Computed values

O₅PW (P2₁2₁2₁, #19) | HSE | calculated band gap 0.91 eV
C₁₅H₉BrN₂O₃S (P1̄, #2) | r2SCAN+rVV10 | N 2p PDOS per atom integrated over occupied states 2.7 | mean energy of the filled nitrogen 2p states measured from the valence band edge -5.37 eV | S 3p PDOS per atom integrated over occupied states 3.8 | mean energy of the filled sulfur 3p states measured from the valence band edge -3.35 eV | Br 4p PDOS per atom integrated over occupied states 5.0 | mean energy of the filled bromine 4p states measured from the valence band edge -2.16 eV